An ultrathin sheet of ordered GeS$_{0.5}$Se$_{0.5}$ (P2$_1$/m) (number of layers: 2) was studied in HSE06@PBE, where its CBM depth below vacuum equals 3.3 eV.

a zinc-blende gallium monophosphide(110) slab (F-43m) (9.6-Å-thick slab) was studied in PBEsol, where its CBM depth below vacuum equals 4.5 eV. In experiments on it, the electron affinity is 3.45 eV (single crystal, (110) face, cleaved surface, approximate preliminary value, photoemission).

Within r2SCAN, an ordered CdSe$_{0.5}$Te$_{0.5}$(100) slab (Pmn2$_1$) (4.4-Å-thick slab) is found to have a mean NN distance of 2.633 Å, a distance between the top and bottom atomic planes of the slab of 2.963 Å and a minimum atomic pair distance r$_{min}$ of 2.583 Å.

ordered GaTe$_{0.25}$Se$_{0.75}$ (P3m1) was studied in PBE+D3(BJ), where its unit-cell edge length a equals 3.864 Å and its length of lattice vector c equals 16.00 Å.

The Ga$_{\mathrm{Si}}$ defect (site 1 of 8) in Si$_8$C$_7$Ge (Pm) (1 of 16 replaced) was studied in PBE, where its unit-cell edge length a equals 7.700 Å, its b-axis length equals 3.135 Å, its length of lattice vector c equals 7.737 Å, its average distance from the dopant site to its 4 nearest neighbors equals 2.070 Å and its atomic volume change ΔΩ/Ω$_0$ equals 0.970 %.

a Hf$_3$ZrCN$_3$(11-20) slab (R3m) (6.5-Å-thick slab) was studied in PBE, where its WF equals 3.3 eV.

Within r2SCAN, S substituting for Sb in MgAgSb (F-43m) (1 in 8) is found to have a substitutional energy of 0.3 eV.

Ta$_2$CuAl (Pmmm) was studied in PET-OMAD-S (machine-learned potential), where its isotropic shear modulus μ (Hill approximation) equals 57.60 GPa, its E$_{VRH}$ equals 155.0 GPa, its isotropic Poisson ratio (VRH) equals 0.345, its polycrystalline longitudinal elastic wave velocity v$_l$ equals 4.476 km s⁻¹, its isotropic aggregate V$_S$ equals 2.176 km s⁻¹ and its elastic Debye temperature θ$_D$ equals 292.3 K.